DFT results

crystal; symmetry; functional; remark; result
rhombohedral Pd6NiSb2; R-3m, no. 166; r²SCAN; elastically unstable; "elastic constant (C11) 206 GPa; elastic constant (C12) 151 GPa; elastic constant (C13) 108 GPa; elastic constant (C33) 214 GPa; elastic constant (C44) 19.5 GPa; elastic constant (C14) 27.7 GPa"
monoclinic AlPt3Si5; C2/c, no. 15; r²SCAN; -; "elastic constant (C11) 229 GPa; elastic constant (C12) 152 GPa; elastic constant (C13) 128 GPa; elastic constant (C22) 200 GPa; elastic constant (C23) 152 GPa; elastic constant (C33) 226 GPa"